DFT results

Pt4GeSi in #31 by SevenNet-0 (machine-learned potential) (remark: doubtful: it relaxed to a cell whose proportions differ from the given one's by over 8%) → frequency of the lowest Γ-point optical mode (negative values denote imaginary frequencies) 24.65 1/cm
Nb2Sr3O8 in #166 by PBE0 → calculated band gap E_g 6.61 eV
Sr2RuO2S2 in I4/mmm by PBEsol → ΔH_f -1.73 eV per atom
AlB2-type ZrB2 in P6/mmm by PBE → unit-cell parameter a 3.168 Å, cell length c 3.535 Å, density ρ 6.099 g/cm3, mean nearest-neighbour (NN) spacing 2.067 Å, shortest B–neighbor distance in the first coordination shell 1.829 Å, distance from boron to the furthest atom in its first coordination sphere 1.829 Å [experimental value: a = 3.169, c = 3.53 Å (hexagonal), density = 6.119 g/cm³ (AlB2 type)]
GaTi3O6 in #146 by PBEsol → magnetic moment per atom 0.07 μB per atom
BaSe in P63/mmc, at 0.5 GPa, started as P63/mmc by HSEsol → calculated lowest direct band-gap energy E_dir 2.728 eV [experimental value: BaSe (phase not stated) at ambient pressure: smallest direct gap = 3.66 eV (2 K, at X)]
ZnMg3O4 in #65 by WC → G_Hill 111.9 GPa, polycrystalline Young's modulus (Hill) 272.5 GPa, E − E(R-3m) -4.96 meV/atom
Co2CaPAs in #107 by TPSS → magnetic moment per atom 0.23 μB per atom
B2 CoFe in Pm-3m by RPBE → magnetic moment per atom 2.21 μB per atom [experimental value: saturation moment per atom = 2.4 μB (nearly complete atomic order)]
In3Au3Co2 in #156, -3% uniaxial strain parallel to [0001] by LDA → volume per atom 18.9 Å3/atom
ZnMg2O3 in #71, +1% (010) biaxial strain by revPBE → strain energy E_s 1.620 meV/atom, mean biaxial stress (tension positive) 2.470 GPa
baddeleyite-type TiO2 in #14 by PBEsol → calculated band gap E_g 2.25 eV [experimental value: TiO2 (phase not stated): band gap = 3.2 eV (bulk)]
SnTiSr2O6 in #123, at p = 4 GPa by r2SCAN → unit-cell parameter a 5.598 Å, cell length c 3.973 Å, density ρ 5.838 g/cm3, mean nearest-neighbour (NN) spacing 2.122 Å, shortest Sn–neighbor distance in the first coordination shell 1.987 Å, distance from tin to the furthest atom in its first coordination sphere 2.026 Å
Mn3SO6 in #146 by PBEsol (remark: doubtful) → ΔH_f -1.17 eV per atom
alpha-GeTe by PBE0@PBE → calculated lowest direct band-gap energy E_dir 1.194 eV
Cd4PtRh in #139 by MACE-MPA-0 (machine-learned potential) (remark: without LO-TO splitting) → highest optical phonon frequency at Γ 190 1/cm
Ti3NbSi2Ge2 in #47 by PBE (remark: without LO-TO splitting) → highest optical phonon frequency at Γ 358 1/cm
GeSSe in #164 by r2SCAN+rVV10 → N(E) within ~0.2 eV of E_F 0.130 states/eV per atom
LuYO3 in #156, -1.5% (0001) biaxial strain by CHGNet 0.3.0 (machine-learned potential) → strain energy E_s 4.649 meV/atom, mean biaxial stress (tension positive) -3.722 GPa
GeSiN2O in #4, +0.75% (010) biaxial strain by PBEsol → volume per atom 13.1 Å3/atom
Sr2SBr2 in #72, in the Sr2SI2 lattice by HSE06@PBE → calculated band gap E_g 3.60 eV
PdPt5Ge2Si in #38, biaxially strained by +2.4% in the (001) plane, cell otherwise fixed by MACE-MPA-0 (machine-learned potential) → strain energy E_s 19.26 meV/atom, mean biaxial stress (tension positive) 7.576 GPa
Bi2MnTe4, nanosheet by LDA → ionization energy 4.85 eV
In4C2Ge in R3m by r2SCAN+rVV10 (remark: doubtful: it includes the strain energy of another functional's geometry) → ΔH_f 0.76 eV per atom